First-principles data

r2SCAN+U+rVV10 predicts that AuMn₂I₈ (#12) has a calculated Eg^SOC of 0.00 eV. DFT-r2SCAN gives Zn₂IrCa₂ (#12) a calculated Eg^SOC of 0.00 eV.